| compound | space group | system | method | remark | result |
|---|---|---|---|---|---|
| Al3 Cu1 Ni2 Y3 | - | slab model of the (10-10) surface, around 12 Å in thickness, indices relative to the ordered structure's axes, outermost Y exchanged for Sc | PBEsol | - | mean distance to the nearest neighbour 2.606 Å; height between the outermost atoms 10.26 Å; distance from a replaced site to the nearest atom of the rest of the film 2.624 Å |
| ordered Hf0.2Ti0.8C(001) surface | I4/m, #87 | film 8.7 angstroms in thickness | r2SCAN+D3(BJ)+SOC | - | density of states within about 0.2 eV of the Fermi level 0.175 states/eV per atom |
| zinc-blende BeSe | F-43m | P substituting for Be, 1 in 27 | mBJ | - | net spin moment of the cell 1 μB; largest spin moment on one atom 0.291 μB |
| Al5 Mn1(10-10) surface | P-62m, #189 | film 4.0 angstroms in thickness | PBEsol | doubtful | surface energy 1.44 J/m² |
| Ba1 Bi1 F1 Mg1(100) surface | P4/nmm, #129 | film 9.3 angstroms in thickness | PET-MAD-S 1.6 (machine-learned potential) | - | surface energy 0.65 J/m² |
| S2 Se1 Te3 Zn6 | Cm, #8 | neutral oxygen in an interstitial position, cell size N_atoms = 36 | PBEsol0 | - | theoretical widest gap near the Fermi level 2.503 eV; theoretical gap between filled and empty levels 2.503 eV |
| PbSn2SSe2 | Fmmm | - | r²SCAN | - | shear modulus (Hill average) 26.08 GPa; Young's modulus (Hill average) 67.38 GPa; elastic constant C11 94.96 GPa; elastic constant C12 54.52 GPa; elastic constant C13 13.49 GPa; elastic constant C33 133.2 GPa |
| B1 Pt2 Rh4 Sc2(101) surface | I4/mmm, #139 | film 4.6 angstroms in thickness | HSE06 | - | density of states within about 0.2 eV of the Fermi level 0.694 states/eV per atom |